Calculated properties

Rh$_2$MgCaO$_5$ (space group Pmc2$_1$) by r2SCAN meta-GGA => density 6.04 g/cm³, energy above competing phases 40 meV/atom, cohesive energy 5.12 eV/atom